| formula | symmetry | functional | remark | magnetization M [μB per atom] |
|---|---|---|---|---|
| Hf2Ba3O7 | I4/mmm | HSE06+D3 | - | 0.00 |
| Bi2LuLiCs2 | P-4m2 | r2SCAN | - | 0.00 |
| LuAu2In | Fm-3m | PBE | - | 0.00 |
| Ag3KF3 | C2/m | r2SCAN | - | 0.00 |
| CdMg2Sb2 | P-4m2 | r²SCANh | - | 0.00 |
| Er3Mo2B10 | P2/m | PBE | 4f moments left out | 0.00 |
| KCuSe | P63/mmc | PBE | - | 0.00 |
| PbBeGeO4 | Cm | r2SCAN | - | 0.00 |
| RhPt8B | R3m | r2SCAN | - | 0.14 |
| AgAlAsCl7 | P63mc | r²SCAN+D4 | - | 0.00 |
| lead(II) metasilicate (PbSiO3) | R-3 | r2SCAN | - | 0.00 |
| AuGdLa | Pnma | r2SCAN | - | 0.00 |
| CaAl2C2 | P-3m1 | PBE | - | 0.00 |
| FeV4B2P | I4/mcm | r2SCAN | - | 0.00 |
| Ag2TeS3 | Cmc2_1 | r²SCAN+rVV10 | - | 0.00 |
| Zr4Rh7Ge6 | Im-3m | r2SCAN | - | 0.00 |
| Heusler AlMnNi2 | - | r2SCAN | - | 1.20 |
| MnAgF6 | P2/c | r²SCAN+U | the magnetic order is undecided | 0.38 |
| WGaCl8 | Cmcm | r²SCAN+U+rVV10 | the magnetic order is undecided | 0.10 |
| VAlB | Cmcm | r2SCAN | the magnetic order is undecided | 0.08 |
| calcium hexafluoroplumbate(IV) (CaPbF6) | R-3 | r2SCAN | - | 0.00 |
| Ir3La2Ca3O12 | P-62m | PBE | - | 0.03 |
| Zn8Ba | Fm-3m | r2SCAN | - | 0.00 |
| Ni4Fe2MnSb4 | P-42m | r2SCAN | - | 1.00 |